First-principles data

Within DFT-r2SCAN, wurtzite CdS [P63mc] (+1% biaxial strain in the (11-20) plane) is found to have a strain energy per atom of 1.065 meV atom⁻¹ and an avg. in-plane stress (+ = tension) of 0.807 GPa. Ta5Rh intermetallic [Cmmm] was studied in PET-OMat-S (machine-learned potential), where its heat of formation equals -0.2 eV per atom. CuHg2GaS4 (copper mercury gallium sulfide) [I-42m] was studied in DFT-PBEsol, where its heat of formation equals -0.4 eV per atom. Ca2CuSi [Fm-3m] (on the lattice of Ca2AgSi) was studied in r2SCAN+SOC, where its electronic DOS in a window of about ±0.2 eV centered on the Fermi energy equals 0.429 states/eV per atom and its avg. Fermi velocity vF equals 5.322 10⁵ m/s. Within DFT-HSE06, Fe3Co4Ge2 (iron cobalt germanide) [P-3m1] is found to have an electronic DOS in a window of about ±0.2 eV centered on the Fermi energy of 0.175 states/eV per atom, a spin polarisation of the electronic states near the Fermi level of 7.94 % and a highest spin magnetic moment among all atomic sites of 3.337 μ_B. InAl2PAs2 [Cm] was studied in MN15-L (remark: doubtful), where its electron effective mass m* equals 0.33 m0. Within DFT (LDA), AsAlNP [P2221] (remark: doubtful: it includes the strain energy of another functional's geometry) is found to have a heat of formation of -0.2 eV per atom. Y2AgSn intermetallic [Fm-3m] was studied in rev-vdW-DF2, where its wavenumber of the lowest-lying optical phonon at the Brillouin zone centre (negative if imaginary) equals 73.67 cm^-1. Ta4Rh intermetallic [I4/m] was studied in DFT-r2SCAN, where its unit-cell edge length a equals 7.176 Å, its c equals 3.315 Å, its mass per unit volume equals 16.08 g/cm^3 and its mean nearest-neighbor separation equals 2.799 Å. Within DFT-r2SCAN, Cd3SSe2 [I-4m2] is found to have a theoretical band gap of 1.2 eV. BaCa2Al [P4/mmm] (on the lattice of BaCa2Mg) was studied in vdW-DF-cx (remark: doubtful), where its electronic DOS in a window of about ±0.2 eV centered on the Fermi energy equals 1.198 states/eV per atom. Within GW (G0W0 from HSE06), InGa2BP4 [R3m] is found to have a theoretical min. direct gap of 1.090 eV.